* MgBeIn₂Te₅ in P1: r2SCAN meta-GGA mean atomic volume 33.0 Å^3/atom
* K₂SrP₆ in P6/mmm: r2SCAN+rVV10 mean atomic volume 28.0 Å^3/atom